Computed values

r²SCAN predicts that the ZnSiAsP (001) surface [Cc] (terminated by half a layer of AsP, with ZnSi beneath) has a mean surface energy of 1.14 J/m², an empty surface states below conduction bottom of 0.59 eV and a mean tensile surface stress averaged over directions of 1.3 N/m.
r2SCAN with HSE06 band edges predicts that Fe on Hf's site in Ba2HfTiO6 [P4mm] has an emission width at 300 K (electron capture at charge 0) of 0.77 eV.
DD-RSH-CAM gives F vacancy in Li2GeF6 [P42/mnm] (site 4f at 0.28 0.28 0) a transition level above valence band (+1/0) of 9.36 eV, a transition level below conduction band (+1/0) of 4.32 eV, a transition level above valence band (0/-1) of 9.54 eV and a transition level below conduction band (0/-1) of 4.13 eV.
r²SCAN predicts that the NiTi₃Hf₃Sb₂ (11-20) surface [P-62m] (terminated by 2 Ti, with NiSb₂ beneath and, on the other side, Ti-terminated, with 2 Hf beneath) has a mean surface energy of 1.66 J/m² and a mean tensile surface stress averaged over directions of 0.1 N/m.
r2SCAN+rVV10 predicts that a neutral potassium vacancy defect in InK₃P₂ [Ibam] (site 4a at 0 0 0.25, K-rich) has a unrelaxed formation energy of 2.09 eV and a change of net moment of 1 μB.
r2SCAN with HSE06 band edges gives a fluorine substitutional on oxygen in V₂HfO₇ [Pa-3] (site 24d at 0.06 0.7 0.41) (remark: further charges may be stable) an emission width at 300 K (hole capture at charge 0) of 0.73 eV.
r2SCAN with HSE06 band edges gives K on Ba's site in Ba2LaTaO6 [C2/m] a unpaired electrons (charge +1) of 0.00, a unpaired electrons (charge 0) of 1 and a unpaired electrons (charge -1) of 0.00.
r²SCAN gives Nb₂TiO₇ [Cm] an energy above hull of 9 meV/atom, a cohesive energy of 6.75 eV/atom and a density of 4.29 g/cm³. Experiment gives Nb2TiO7 (monoclinic, C2/m) a density of 4.34 g/cm³.